Calculated properties

crystal; space group; method; result
triclinic C10H6CrO5; P-1, triclinic; HSE06; theoretical band gap 3.37 eV
CsRbBeBr4; P21/m; r2SCAN + spin-orbit coupling; "valence-band spin splitting 0.00 meV; k-linear spin-splitting coefficient of the valence band 0.00 eV Å; conduction-electron spin splitting 0.00 meV; CB spin-splitting coefficient α 0.00 eV Å"
orthorhombic CaAgGa2; Cmcm, orthorhombic; r2SCAN; "⟨q_Bader⟩(Ca) 1.38 e; ⟨q_Bader⟩(Ag) -0.71 e; ⟨q_Bader⟩(Ga) -0.33 e"
tetragonal Sc2ZnIn; P4/mmm, tetragonal; r2SCAN; "intensity reflection coefficient at 450 nm 49 %; intensity reflection coefficient at 550 nm 52 %; intensity reflection coefficient at 633 nm 57 %; intensity reflection coefficient at 650 nm 57 %"
tetragonal Ti4TaC4; I4/m, tetragonal; r2SCAN; "bare plasma frequency ω_pl 3.73 eV; Fermi velocity v_F (rms) 3.75 ×10⁵ m/s; product of resistivity and mean free path 14.1 ×10⁻¹⁶ Ω m²; minimum plasma frequency 3.26 eV; max. plasma freq. 3.94 eV; product of resistivity and electron mean free path along the most favourable axis 12.7 ×10⁻¹⁶ Ω m²"
cubic AgBi2S4; Fd-3m, cubic; r2SCAN+rVV10; "C11 72.5 GPa; C12 59.6 GPa; C44 19.3 GPa"
CrVO4-type VPO4; Cmcm; r2SCAN+U; "electron DOS mass m_de 3.7 m_0; effective density of states in the conduction band at 300 K 1.8e+20 cm⁻³; gap to the next-higher conduction band in the same spin channel 0.19 eV; hole mass 7.5 m_0; hole DOS mass m_dh 9.7 m_0; hole effective density of states (Nv) at 300 K 7.6e+20 cm⁻³"
tetragonal Ta8Cr; I4/mmm, tetragonal; r2SCAN; "Fermi-level density of states g(E_F) in the presence of SOC 1.14 per eV per atom; cohesive energy including spin-orbit coupling 7.02 eV atom⁻¹"
rhombohedral AgBiS2; R-3m, rhombohedral; r2SCAN+rVV10 shifted to the HSE06 gap; "long-wavelength refractive index 2.85; electronic dielectric constant 8.10; refractive index at 589 nm 3.21; long-wavelength birefringence 0.044; birefringence at a wavelength of 589 nm 0.049; absorption threshold for vertical transitions at α = 1 μm⁻¹ 2.68 eV"
Sc2MnIn; P4/mmm; r2SCAN; "average volume of scandium atoms by Bader partitioning 13.3 Å^3; average volume of manganese atoms by Bader partitioning 26.0 Å^3; average volume of indium atoms by Bader partitioning 31.1 Å^3"
MgIn2Sn3; Cmmm; r2SCAN; "absorption cross section per unit volume of a small sphere in water from 400 to 700 nm 6.6 μm²/μm³; absorption cross section per unit volume of a small sphere in water from 700 to 1350 nm 2.2 μm²/μm³"
monoclinic Ti2NbS6; C2/m, monoclinic; r2SCAN+rVV10; bulk modulus K 43 GPa